DFT results

compound  method  nearest Zr neighbor distance in the transition-state geometry of the most favorable hop [angstrom]  adatom height at the transition state of the easiest hop, relative to the clean surface's outermost atom [angstrom]  absolute value of the Hirshfeld-projected spin moment on the adatom, easiest-hop TS [Bohr magnetons]
Ti adatom on Zr(0001)  PBEsol  2.46  1.92  1.38